Simulation summary

crystal	space group	functional	heat of formation [eV atom⁻¹]
Pb4C3Ge	#186	rev-vdW-DF2	1.2